Simulation summary

Crystal; Case; Theory; Remark; Quadrupole coupling C_Q of ²H [MHz]; Field-gradient asymmetry η
amorphous InGaZnO4; "H atom (neighbours Ga at 1.67 Å (which has 4 O), Zn at 1.87 Å (3 O); nearest O at 2.54 and 2.58 Å) at an O vacancy holding one H (charge -1; as H on metal; the missing O was bonded to 1 In, 1 Ga and 2 Zn; nearest metals Ga at 1.7 Å, Zn at 2.0 Å, Zn at 2.4 Å, In at 3.1 Å and Ga at 3.2 Å)"; LAK on r²SCAN geometries; "such values missed their lab check, which had only other elements; a learned potential made the glass; it may ionize in a larger cell; metals trap two of the electrons, and in HSE06 such forms are almost never as stable as charge +1"; 0.065; 0.06